Within DFT-HSE06, a complex of Sr substituting for Hf and an interstitial Cu atom (Sr_Hf–Cu_i) in monoclinic HfO2 (charge 0, spin 1/2, about C1 symmetry, nucleus: Hf with 7 O at 2.04 to 2.24 Å and 1 Cu at 2.55 Å, 2.55 Å from the atom with the most spin) (remark: hardly checked against measurements for such a metal; the isotropic part lacks core polarization) is found to have a ¹⁷⁷Hf HFC principal value A_ii (lowest in magnitude) of -5.25 MHz, an intermediate-magnitude principal value of the ¹⁷⁷Hf hyperfine tensor of -5.56 MHz and a principal component of A(¹⁷⁷Hf) with the largest absolute value of -6.27 MHz.